DFT results

gaseous CFI3⁻, doublet, anion of: fluorotriiodomethane by ωB97X-D3(BJ) → zero-point energy 0.176 eV, lowest harmonic wavenumber 19 cm-1, highest harmonic wavenumber 1048 cm-1
gas-phase EI fragmentation pathway CoF<sub>2</sub>(NH<sub>2</sub>) + e⁻ → [CoF<sub>2</sub>]⁺ + NH<sub>2</sub> + 2e⁻ by ωB97M-V//ωB97X-D3(BJ) (remark: not checked against measurements) → thermochemical threshold energy at 0 K 12.76 eV
glassy InGaZnO<sub>4</sub>, O atom (bonded to 1 In, 1 Ga and 1 Zn; 3.01 Å from the defect) at interstitial H (charge -1; as H on metal; nearest metals Ga at 1.6 Å, Zn at 1.7 Å, In at 2.9 Å, Zn at 3.0 Å and Zn at 3.5 Å) by DFT (r2SCAN) (remark: not checked against measurements; a learned potential made the glass; usually not the lowest form at this charge; includes a lasting rearrangement of the glass; without the cell's charged background, about 0.2 eV higher per unit of positive charge; with the core hole its sign may differ) → initial-state O 1s binding-energy shift (relative to its element's mean in the defect-free film) -0.06 eV, initial-state O 1s binding-energy shift (relative to the same atom without the defect) -0.04 eV
amorphous In-Ga-Zn oxide (In:Ga:Zn = 3:1:1), O atom (neighbours Ga at 1.88 Å (which has 4 O), In at 2.13 Å (5 O), In at 2.20 Å (5 O), In at 2.59 Å (4 O); 2.74 Å from the defect) at an O vacancy (charge 0; the missing O was bonded to 2 In and 1 Zn; nearest metals In at 2.0 Å, Zn at 2.1 Å, In at 2.6 Å, In at 2.7 Å and Ga at 3.4 Å) by r2SCAN with half a core hole (remark: such values missed their lab check; a learned potential made the glass; it may ionize in a larger cell) → shift of the onset of the O K-edge absorption (relative to the same atom without the defect) -0.65 eV, shift of the centroid of the O K-edge absorption (relative to the same atom without the defect) -0.41 eV
sinoite (Si<sub>2</sub>ON<sub>2</sub>), point defect Zn<sub>Si</sub> by hybrid DFT (HSE06) → distance from the Zn atom to its nearest neighbour, O (charge +2) 1.79 Å, displacement of the Zn atom from the lattice site (charge +2) 1.31 Å, distance from the Zn atom to its nearest neighbour, O (charge +1) 1.80 Å, displacement of the Zn atom from the lattice site (charge +1) 0.19 Å, distance from the Zn atom to its nearest neighbour, O (charge 0) 1.82 Å, displacement of the Zn atom from the lattice site (charge 0) 0.19 Å
B3-type GaN:Zr with cation-site occupancies of 18.8% Zr and 6.25% compensating vacancies, zero stress, one Ga<sub>36</sub>Zr<sub>9</sub>N<sub>48</sub> special quasirandom structure (SQS) by HSE06 on r2SCAN+rVV10 geometries (remark: not checked against measurements) → energy relative to the wurtzite phase 57.1 meV per formula unit
CH<sub>3</sub>I(ads) on Mo<sub>3</sub>Si(110) with Si termination by rev-vdW-DF2 (remark: this method missed its lab check) → adsorption energy (negative if bound) -0.77 eV, formation energy (against CH4(g), HI(g) and H2(g)) -0.11 eV
Cp adsorbed on Co/Si-terminated CoSi2(110) by r2SCAN+rVV10//rev-vdW-DF2 (remark: the same calculation in rev-vdW-DF2 missed its lab check) → formation energy (against CH4(g) and H2(g)) 5.46 eV
zinc-blende AlAs, H<sub>i</sub>–O<sub>As</sub> pair, charge 0, Cs symmetry, local vibrational mode: the 3rd highest of 10 found about its light atoms, a bend or wag of H across its bonds to Al and Al by HSE06 at r2SCAN's lattice (remark: further local modes may be missing) → harmonic wavenumber (64-site cell, one k-point) 649 cm-1
Ge dangling bond with three Ge back-bonds in the near-interface region of Ge(001) covered by GeO<sub>2</sub>, Ge side, 1.4 Å from interface 2, Fermi level at the top of the Ge valence band, w.r.t. H<sub>2</sub> molecules by HISS (remark: one site in one model; not checked against measurements) → formation energy from the H-passivated site (charge +1) 0.98 eV, formation energy from the H-passivated site (charge 0) 0.69 eV, formation energy from the H-passivated site (charge -1) 1.04 eV
interstitial C at the asymmetric 48.9° grain boundary (1 -4 0)/(-10 -2 7) (Σ51) in bcc Mo, site ranked 104 of 123 from the most stable by a learned potential, 0.81 solute atoms per nm² by r2SCAN + Landauer transport (remark: this method missed its lab check on pure metals' clean boundaries) → specific resistance added to the clean boundary's -0.007 fΩ m², specific resistance 1.01 fΩ m², mean electron reflection probability (incident from the (1 -4 0) grain) 56.2 %, mean electron reflection probability (incident from the (-10 -2 7) grain) 54.0 %, Landauer conductance per area 0.5446 ×10¹⁵ S/m²
a 4-atom Mo cluster on monolayer 1T-HfS2 by r2SCAN+rVV10 (remark: this method missed its lab check; reactions weren't searched for, so a lower one may exist) → energy of a form that breaks surface bonds, relative to the lowest intact form -0.43 eV